DFT results

[r²SCAN+rVV10] one chromium atom on a suspended hexagonal BN single layer with one boron monovacancy (remark: this method missed its lab check): binding strength at the deepest site, measured from the isolated atom (positive if bound) = 9.15 eV, E_TS (through-sheet penetration, free atom = 0) = -7.50 eV, energy of the Cr atom at its global minimum site, bulk Cr as reference = -5.40 eV, transition-state energy for passing through the sheet, relative to bulk Cr = -3.75 eV, energy relative to an adatom on the pristine sheet at its deepest site = -8.89 eV, transition-state energy for passing through the sheet, relative to an adatom on the pristine sheet = -7.24 eV
[r²SCAN+rVV10] one Zr atom on free-standing pristine monolayer 1H-WS2 (remark: this method missed its lab check): binding strength at the deepest site, measured from the isolated atom (positive if bound) = 2.22 eV, E_TS (through-sheet penetration, free atom = 0) = 1.32 eV, energy of the Zr atom at its global minimum site, bulk Zr as reference = 3.73 eV, transition-state energy for passing through the sheet, relative to bulk Zr = 7.28 eV
[rev-vdW-DF2 on r²SCAN+rVV10 geometries] single Sn adatom on a free-standing pristine 1T-PtS2 monolayer (remark: the same calculation in r2SCAN+rVV10 missed its lab check; may not be converged): binding strength at the deepest site, measured from the isolated atom (positive if bound) = 2.08 eV, E_TS (through-sheet penetration, free atom = 0) = 0.78 eV
[RPBE-D3(0) on r²SCAN+rVV10 geometries] one C atom on free-standing graphene with a single C vacancy (remark: barely checked against measurements): energy released on binding the free atom at its most stable site = 14.99 eV
[rev-vdW-DF2 on r²SCAN+rVV10 geometries] single Cs adatom on a free-standing pristine 1T-PtSe2 monolayer (remark: the same calculation in r2SCAN+rVV10 missed its lab check): binding strength at the deepest site, measured from the isolated atom (positive if bound) = 1.95 eV
[RPBE on r²SCAN+rVV10 geometries] one antimony atom on a suspended hexagonal BN single layer with one boron monovacancy (remark: the same calculation in r2SCAN+rVV10 missed its lab check): binding strength at the deepest site, measured from the isolated atom (positive if bound) = 7.52 eV, energy relative to an adatom on the pristine sheet at its deepest site = -7.63 eV
[HSE06+rVV10 on r²SCAN+rVV10 geometries] Cu single atom on defective free-standing 1H-MoTe2 monolayer with one missing Mo atom (remark: the same calculation in r2SCAN+rVV10 missed its lab check): binding strength at the deepest site, measured from the isolated atom (positive if bound) = 4.32 eV, energy relative to an adatom on the pristine sheet at its deepest site = -2.83 eV
[rev-vdW-DF2 on r²SCAN+rVV10 geometries] single Sr adatom on a free-standing pristine 1T-HfSe2 monolayer (remark: the same calculation in r2SCAN+rVV10 missed its lab check; may not be converged): binding strength at the deepest site, measured from the isolated atom (positive if bound) = 3.15 eV, E_TS (through-sheet penetration, free atom = 0) = 1.57 eV
[RPBE on rescaled r²SCAN geometries] Cu (Fm-3m), Mo-S pair (Mo on Cu's site and S on Cu's site), 108-site supercell (remark: the same calculation in r2SCAN missed its lab check on indium's pairs in Cu and Ag; the interaction reaches far, so further shells and periodic images may matter): binding energy (most stable structure identified, positive for attraction and negative for repulsion) = 0.338 eV
[RPBE on r²SCAN+rVV10 geometries] K single atom + V_S(top) + V_S(bottom), nearest pair, in free-standing 1T-SnS2 monolayer (remark: the same calculation in r2SCAN+rVV10 missed its lab check): binding strength at the deepest site, measured from the isolated atom (positive if bound) = 2.24 eV, energy relative to an adatom on the pristine sheet at its deepest site = 0.02 eV
[r²SCAN+rVV10] one Ru adatom on defective free-standing monolayer 1T-PtSe2 (one Pt vacancy) (remark: this method missed its lab check; a much deeper state that heals the lattice may be missing; a lower state that displaces an atom of the sheet isn't counted): binding strength at the deepest site, measured from the isolated atom (positive if bound) = 6.43 eV, energy of the Ru atom at its global minimum site, bulk Ru as reference = 0.24 eV, energy relative to an adatom on the pristine sheet at its deepest site = -3.40 eV
[r²SCAN+rVV10] single Cs atom on suspended graphene with a hexavacancy (one C6 ring missing) whose 6 rim atoms are each saturated with one F (remark: this method missed its lab check): binding strength at the deepest site, measured from the isolated atom (positive if bound) = 1.99 eV, E_TS (through-sheet penetration, free atom = 0) = 1.53 eV, energy of the Cs atom at its global minimum site, bulk Cs as reference = -1.21 eV, transition-state energy for passing through the sheet, relative to bulk Cs = 2.31 eV, energy relative to an adatom on the pristine sheet at its deepest site = -0.25 eV, transition-state energy for passing through the sheet, relative to an adatom on the pristine sheet = 3.28 eV
[rev-vdW-DF2 on r²SCAN+rVV10 geometries] one Rh atom on free-standing pristine graphene (remark: the same calculation in r2SCAN+rVV10 missed its lab check): binding strength at the deepest site, measured from the isolated atom (positive if bound) = 1.77 eV, E_TS (through-sheet penetration, free atom = 0) = 6.37 eV
[r²SCAN+rVV10] one Fe atom adsorbed on suspended graphene with an SW(55-77) defect (remark: this method missed its lab check): binding strength at the deepest site, measured from the isolated atom (positive if bound) = 1.42 eV, E_TS (through-sheet penetration, free atom = 0) = 1.59 eV, energy of the Fe atom at its global minimum site, bulk Fe as reference = 3.46 eV, transition-state energy for passing through the sheet, relative to bulk Fe = 6.48 eV, energy relative to an adatom on the pristine sheet at its deepest site = -0.76 eV, transition-state energy for passing through the sheet, relative to an adatom on the pristine sheet = 2.25 eV
[HSE06+rVV10 on r²SCAN+rVV10 geometries] one Na atom on unsupported monolayer h-BN with a four-atom pore (one B and its three neighbours missing) (remark: the same calculation in r2SCAN+rVV10 missed its lab check): binding strength at the deepest site, measured from the isolated atom (positive if bound) = 0.56 eV, E_TS (through-sheet penetration, free atom = 0) = -0.08 eV, energy relative to an adatom on the pristine sheet at its deepest site = -0.42 eV, transition-state energy for passing through the sheet, relative to an adatom on the pristine sheet = 0.05 eV
[rev-vdW-DF2 on r²SCAN+rVV10 geometries] lone gold adatom on suspended monolayer 1H-MoS2 with one oxygen dopant replacing an S atom of the upper face (remark: the same calculation in r2SCAN+rVV10 missed its lab check): binding strength at the deepest site, measured from the isolated atom (positive if bound) = 0.90 eV, E_TS (through-sheet penetration, free atom = 0) = 4.98 eV, energy relative to an adatom on the pristine sheet at its deepest site = 0.00 eV, transition-state energy for passing through the sheet, relative to an adatom on the pristine sheet = 5.88 eV
[r²SCAN+rVV10] free-standing pristine h-BN monolayer with one Sr adatom (remark: this method missed its lab check): binding strength at the deepest site, measured from the isolated atom (positive if bound) = 0.22 eV, E_TS (through-sheet penetration, free atom = 0) = 8.79 eV, energy of the Sr atom at its global minimum site, bulk Sr as reference = 1.76 eV, transition-state energy for passing through the sheet, relative to bulk Sr = 10.77 eV
[rev-vdW-DF2 on r²SCAN+rVV10 geometries] Co single atom + V_S(top) + V_S(bottom), nearest pair, in free-standing 1T-ZrS2 monolayer (remark: the same calculation in r2SCAN+rVV10 missed its lab check; the empty opening is metastable): binding strength at the deepest site, measured from the isolated atom (positive if bound) = 5.02 eV, E_TS (through-sheet penetration, free atom = 0) = -3.41 eV, energy relative to an adatom on the pristine sheet at its deepest site = -0.98 eV, transition-state energy for passing through the sheet, relative to an adatom on the pristine sheet = 0.63 eV
[r²SCAN+rVV10] Ag single atom + V_S(top) + V_S(bottom), nearest pair, in free-standing 1T-HfS2 monolayer (remark: this method missed its lab check): binding strength at the deepest site, measured from the isolated atom (positive if bound) = 3.13 eV, E_TS (through-sheet penetration, free atom = 0) = -1.57 eV, energy of the Ag atom at its global minimum site, bulk Ag as reference = 0.03 eV, transition-state energy for passing through the sheet, relative to bulk Ag = 1.60 eV, energy relative to an adatom on the pristine sheet at its deepest site = -1.67 eV, transition-state energy for passing through the sheet, relative to an adatom on the pristine sheet = -0.11 eV
[RPBE on r²SCAN+rVV10 geometries] lone cobalt adatom on suspended monolayer 1H-MoSe2 with one oxygen dopant replacing an Se atom of the upper face (remark: the same calculation in r2SCAN+rVV10 missed its lab check): binding strength at the deepest site, measured from the isolated atom (positive if bound) = 1.32 eV, E_TS (through-sheet penetration, free atom = 0) = 0.13 eV, energy relative to an adatom on the pristine sheet at its deepest site = 0.26 eV, transition-state energy for passing through the sheet, relative to an adatom on the pristine sheet = 1.71 eV
[HSE06+rVV10 on r²SCAN+rVV10 geometries] one molybdenum atom on a suspended hexagonal BN single layer with one boron monovacancy (remark: the same calculation in r2SCAN+rVV10 missed its lab check): binding strength at the deepest site, measured from the isolated atom (positive if bound) = 9.55 eV, E_TS (through-sheet penetration, free atom = 0) = -7.36 eV, energy relative to an adatom on the pristine sheet at its deepest site = -9.32 eV, transition-state energy for passing through the sheet, relative to an adatom on the pristine sheet = -7.13 eV
[rev-vdW-DF2 on r²SCAN+rVV10 geometries] single Fe adatom on a free-standing pristine 1T-ZrS2 monolayer (remark: the same calculation in r2SCAN+rVV10 missed its lab check): binding strength at the deepest site, measured from the isolated atom (positive if bound) = 4.23 eV, E_TS (through-sheet penetration, free atom = 0) = -1.66 eV
[r²SCAN] cubic Ag (Fm-3m), pair of substitutional In and Zn atoms on the Ag sublattice, 108-site supercell, 3.01 Å apart, on lattice sites 2.90 Å apart, sharing 4 host neighbours (remark: this method missed its lab check on indium's pairs in Cu and Ag): binding energy (positive for attraction) = -0.030 eV
[RPBE on r²SCAN+rVV10 geometries] one Ni atom on free-standing monolayer h-BN with a single B vacancy, at 6% biaxial tension (remark: the same calculation in r2SCAN+rVV10 missed its lab check): binding strength at the deepest site, measured from the isolated atom (positive if bound) = 7.33 eV, energy relative to an adatom on the pristine sheet at its deepest site = -6.45 eV